First-principles data

At the r²SCAN+rVV10 level, bismuth indium telluride (BiIn$_2$Te$_4$) (P4/nnc) (absolute temperature 300 K) shows a lattice contribution to the thermal conductivity parallel to a of 1.1 W m⁻¹ K⁻¹, a κ$_L$,b of 1.1 W m⁻¹ K⁻¹ and a κ$_{ph}$ ∥ c of 2.0 W m⁻¹ K⁻¹.
At the r2SCAN level, magnesium cadmium sulfide (MgCd$_2$S$_3$) (Imm2) (absolute temperature 300 K) shows a lattice contribution to the thermal conductivity parallel to a of 11 W m⁻¹ K⁻¹, a κ$_L$,b of 7.3 W m⁻¹ K⁻¹ and a κ$_{ph}$ ∥ c of 8.4 W m⁻¹ K⁻¹.
According to r2SCAN, CaNbSi$_2$O$_7$ (C2) (absolute temperature 300 K) has a lattice contribution to the thermal conductivity parallel to a of 4.2 W m⁻¹ K⁻¹, a κ$_L$,b of 3.1 W m⁻¹ K⁻¹ and a κ$_{ph}$ ∥ c of 4.7 W m⁻¹ K⁻¹.
At the r2SCAN level, Al$_2$CS (I$\bar{4}$2d) (absolute temperature 600 K) shows a lattice contribution to the thermal conductivity parallel to a of 27 W m⁻¹ K⁻¹, a κ$_L$,b of 27 W m⁻¹ K⁻¹ and a κ$_{ph}$ ∥ c of 30 W m⁻¹ K⁻¹.
According to r2SCAN, Rb2Tl2PdO6 (C2/m) (at 600 K) has a lattice thermal conductivity (k$_L$) of 1.4 W m⁻¹ K⁻¹, a κ$_L$ (isotopically pure) of 1.4 W m⁻¹ K⁻¹, a κ$_{ph}$ with boundary scattering for 100 nm grains of 1.2 W m⁻¹ K⁻¹, a phononic thermal diffusivity of 0.62 mm²/s, a volumetric heat capacity at constant volume of 2.34 MJ/(m³ K) and a heat-capacity-weighted mean anharmonic linewidth relative to frequency (%) of 5.2.
At the r2SCAN level, CuFeCr$_4$Se$_4$S$_4$ (F$\bar{4}$3m) (absolute temperature 600 K) shows a lattice thermal conductivity (k$_L$) of 3.4 W m⁻¹ K⁻¹, a κ$_L$ (isotopically pure) of 3.4 W m⁻¹ K⁻¹, a κ$_{ph}$ with boundary scattering for 100 nm grains of 2.3 W m⁻¹ K⁻¹, a phononic thermal diffusivity of 1.6 mm²/s, a volumetric heat capacity at constant volume of 2.13 MJ/(m³ K) and a heat-capacity-weighted mean anharmonic linewidth relative to frequency (%) of 3.6.
At the r²SCAN+U level, Ba7Fe(BO3)6 (R-3) (at 300 K) (remark: metallic, and in good metals electrons carry most of the heat; the lattice part leaves out scattering by electrons, so may be too high) shows a lattice thermal conductivity (k$_L$) of 1.0 W m⁻¹ K⁻¹, a κ$_L$ (isotopically pure) of 1.0 W m⁻¹ K⁻¹, a κ$_{ph}$ with boundary scattering for 100 nm grains of 0.90 W m⁻¹ K⁻¹, a phononic thermal diffusivity of 0.52 mm²/s, a volumetric heat capacity at constant volume of 1.99 MJ/(m³ K) and a heat-capacity-weighted mean anharmonic linewidth relative to frequency (%) of 3.7.
At the r2SCAN level, HfSi2O6 (C2/c) (at 600 K) shows a lattice thermal conductivity (k$_L$) of 5.1 W m⁻¹ K⁻¹, a κ$_L$ (isotopically pure) of 5.1 W m⁻¹ K⁻¹, a κ$_{ph}$ with boundary scattering for 100 nm grains of 3.9 W m⁻¹ K⁻¹, a phononic thermal diffusivity of 1.8 mm²/s, a volumetric heat capacity at constant volume of 2.82 MJ/(m³ K) and a heat-capacity-weighted mean anharmonic linewidth relative to frequency (%) of 2.5.